Formula	Symmetry	System	Functional	Remark	Result	measured
ScBCO	-	ultrathin sheet, lattice parameters set to GaBCO values	GGA-PBEsol	doubtful	E_vac − E_CBM 4.80 eV	-
Mg3ZnO4	R-3m	-	LDA	-	V/N 9.1 A^3/atom	-
GaAl5PAs5	P3m1, no. 156	-	revPBE+D3	doubtful: it includes the strain energy of another functional's geometry	ΔEf -0.24 eV/atom	-
Mg2AsCl	P3m1, no. 156	biaxial ε∥ = -1.2%, (0001) plane	PBE+D3(BJ)	-	V/N 22.4 A^3/atom	-
β-InGaO3	-	biaxial ε∥ = -3%, (001) plane	GGA-PBEsol	-	effective mass of electrons 0.21 m₀	-
Ca4PBiO	I4mm	+1% biaxial strain in the (100) plane, other dimensions held	GGA-PBE	-	mean distance to the closest neighbouring atom 2.613 Å; d_min(P–first shell) 2.906 Å; longest P bond length in the first coordination shell 3.722 Å	-
Ti2CO6	C222, no. 21	-	GGA-PBE	without LO-TO splitting	highest-frequency Γ mode without LO–TO splitting 1109 cm-1	-
body-centered cubic iridium	-	-	AM05	doubtful	magnetic moment per atom 0.39 μB per atom	-
Cu2InAlO4	P-3m1, no. 164	-	RPBE	-	theoretical Eg (direct) 1.420 eV	-
scandium monoarsenide (ScAs)	Fm-3m, no. 225	lattice parameters set to ScSb values	GGA-PBEsol	-	mean distance to the closest neighbouring atom 2.902 Å; average distance from the As site to its 6 nearest neighbors 2.902 Å	-
FeTaO2Se2	P2/m, no. 10	-	HSE06	-	theoretical band gap Eg 0.00 eV	-
open-framework elemental silicon (Si24)	-	-	GGA-PBE	-	theoretical band gap Eg 0.49 eV	band gap = 1.35 eV (Si24, quasi-direct)
ZrMoPd6	Pmm2	on the lattice of ZrMoNi6	GGA-PBEsol	-	mean density of states in a window of roughly ±0.2 eV centred on EF 0.533 states/eV per atom	-
Hg2AsCl	R3m, no. 160	-	revPBE+D3(BJ)	-	mean density of states in a window of roughly ±0.2 eV centred on EF 0.154 states/eV per atom; avg. Fermi velocity vF 3.055 10⁵ m/s	-
cinnabar (HgS)	P3221	-	PET-OMat-S (machine-learned potential)	-	Hill shear modulus 7.27 GPa; Young's modulus (Voigt–Reuss–Hill average) 16.92 GPa; c11 14.52 GPa; c12 2.51 GPa; c13 4.25 GPa; c33 28.73 GPa	C11 = 35 GPa (α (cinnabar)), C12 = 7.02 GPa (cinnabar, single crystal), C13 = 8.66 GPa (cinnabar, single crystal), C33 = 50.92 GPa (cinnabar, single crystal)
InGa3Se3S	P3m1, no. 156	at 1 gigapascals	HSE06@PBE	-	theoretical Eg (direct) 1.400 eV	-
Pt3Pd	Cmmm, no. 65	-	GGA-PBEsol	-	V/N 14.9 A^3/atom	-
TiNbAl6	Cmmm, no. 65	-1% uniaxial deformation along [100]	LDA (VWN)	-	mean density of states in a window of roughly ±0.2 eV centred on EF 0.317 states/eV per atom	-
In8SeSTe6	Cmm2	at 3 GPa	GGA-PBE	-	V/N 28.6 A^3/atom	-
CrMo2N3	P-3m1, no. 164	-	LDA	-	V/N 9.1 A^3/atom	-
Pb4IBr7	Cm, no. 8	-	PBE0	-	theoretical band gap Eg 3.95 eV	-
Al4SbAs3	P-43m, no. 215	+1.5% equibiaxial strain in (001), other strain components zero	GGA-PBE	without LO-TO splitting	highest-frequency Γ mode without LO–TO splitting 366 cm-1	-
alpha-Sn	Fd-3m	-	r²SCAN+SOC	-	mean density of states in a window of roughly ±0.2 eV centred on EF 0.041 states/eV per atom	-
tungsten tetraboride (WB4)	Immm, no. 71	biaxial ε∥ = +1.5%, (001) plane	MACE-MPA-0 (machine-learned potential)	without LO-TO splitting	highest-frequency Γ mode without LO–TO splitting 839 cm-1	-